crystal  symmetry  case  theory  remark  E_surf [J m-2]
zinc manganese oxide ZnMn3O4  Pmm2, #25  (010)-oriented surface  r²SCAN+U  -  1.09
BaCuFeO5Y (001) surface  P4mm, #99  -  r²SCAN+U  may be polar  1.23
Al2B6Cr4NiTc2 (010) surface  Cmmm, #65  treated as non-magnetic  PBEsol  -  2.42
CsRb2TlAt4  R-3m  (01-18) surface  r²SCAN+rVV10  -  0.14
As6Ge5TeZn4 (111) surface  F-43m, #216  -  r2SCAN  -  0.63
spinel Lu2MgSe4 (100) surface  -  terminated at a different atomic plane  r2SCAN  may be polar  0.76
D03 Fe3Ge (311) surface  -  -  r2SCAN  -  1.77
ZrTiCrMn3  P63mc  (11-23) surface  r2SCAN  -  2.06
zirconium iridium silicide Zr4IrSi4  C2/m, #12  (20-1)-oriented surface  r2SCAN  -  1.95
MnP-type AsFe (101) surface  -  -  r2SCAN  -  1.05
sodium mercury arsenide NaHgAs  P-62m, #189  (11-22)-oriented surface  r²SCAN+rVV10  -  0.48
lead mercury fluoride PbHg2F6  P321, #150  (01-11)-oriented surface  r2SCAN  -  0.34
Tl6SeS2  P31m  (10-10) surface  r²SCAN+rVV10  -  0.42
lanthanum silver iron oxide LaAgFe2O6  R32, #155  (11-20)-oriented surface  r2SCAN  -  0.92
Ag2Mn4GeTe3  P-4m2  (101) surface  r²SCAN+rVV10  -  0.50
scandium arsenide Sc4As3  P4/nmm, #129  (110)-oriented surface  r²SCAN+rVV10  -  1.08
intermetallic Nb2Mn (201) surface  P4_2/mnm, #136  -  r2SCAN  -  2.47
ILa4O4Sb (101) surface  C2/m, #12  -  r2SCAN  -  0.66
calcium yttrium nickel nitride CaY5Ni2N6  P4mm, #99  (001)-oriented surface  PBEsol  -  1.22
Fe8Rh7Ag  Pm-3m  (211) surface  r2SCAN  -  2.14
sodium gold fluoride NaAuF2  R-3m, #166  (01-12)-oriented surface  r2SCAN  -  0.29
Th3P4-type S4Sm3 (100) surface  -  -  r2SCAN  -  0.72
cubic NaO3W (100) surface  -  -  r2SCAN  -  1.21
V12Cu3Ga4AlN4  P1  (1-10) surface  r2SCAN  -  2.41
scandium nickel iridium silicide Sc6Ni8Ir8Si7  Fm-3m, #225  (110)-oriented surface, treated as non-magnetic  r2SCAN  -  2.04
intermetallic TaWFe6 (0001) surface  R-3m, #166  -  r2SCAN  -  1.83
HfTcSb  F-43m  (331) surface  r2SCAN  -  1.28
monoclinic Mo2O8Zr (11-1) surface  C2/c, #15  -  r2SCAN  -  0.61
LiAl(SeO4)2  P-4  (001) surface  r2SCAN  -  0.38
S7Sb4TeTl4 (11-20) surface  R3m, #160  -  r²SCAN+rVV10  perhaps lowered by a distortion  0.29
InNb6Te3Se5  P-6  (21-30) surface  r2SCAN  -  0.75
sodium thallium bromide NaTlBr4  P2_1/c, #14  (11-1)-oriented surface  r²SCAN+rVV10  -  0.17